First-principles data

Task: estimate the DFT (r2SCAN) result for K-for-Ti substitution in amorphous TiB2 (mean over sites) (remark: a learned potential made the glass).
Answer: Bader charge on the K atom 0.56 e, Bader volume of K 13.1 Å3, atomic magnetic moment of K 0 μ_B and shortest K–X distance (X = any atom) 2.47 Å

Task: estimate the DFT (r2SCAN) result for the point defect K_Al in cubic RuAl (ruthenium aluminide) (Pm-3m, no. 221).
Answer: Bader charge on K 0.44 e, K magnetic moment 0 μ_B, relaxation volume 10.6 Å3, nearest K–Ru separation 2.68 Å and nearest K–Al separation 3.03 Å

Q: What does DFT (r2SCAN) give for vacancy-assisted K migration in cubic IrAl (Pm-3m, no. 221) (on Ir's site, paired with a vacancy of Ir)?
A: The Q_Bader(K), lowest-energy state is 0.42 e, the m_K, lowest-energy state is 0 μ_B, the ΔV_rel (ground state) is 6.4 Å3, the nearest potassium-aluminum separation in the lowest-energy state is 2.66 Å and the nearest potassium-iridium separation in the lowest-energy state is 2.96 Å.

Task: estimate the DFT (r2SCAN) result for vacancy-assisted K migration in hexagonal NbB2 (niobium diboride) (P6/mmm, no. 191) (on Nb's site, paired with a vacancy of Nb).
Answer: QTAIM (Bader) net atomic charge of K at the saddle point 0.50 e, K magnetic moment at the saddle point 0 μ_B, saddle-point relaxation volume 10.2 Å3, minimum K-B distance at the transition state 2.49 Å and minimum K-Nb distance at the transition state 3.07 Å

Q: What does DFT (r2SCAN) give for the point defect K_W in cubic W (tungsten) (Pm-3n, no. 223) (the lowest of the inequivalent sites)?
A: The Bader charge on K is 0.40 e, the K magnetic moment is 0 μ_B, the relaxation volume is 5.7 Å3 and the nearest K–W separation is 2.57 Å.

Q: What does DFT (r2SCAN) give for K substituting for Ti in orthorhombic TiSi2 (No. 70)?
A: The Bader charge on K is 0.54 e, the K magnetic moment is 0 μ_B, the relaxation volume is 22.7 Å3, the nearest K–Si separation is 2.70 Å and the nearest K–Ti separation is 3.12 Å.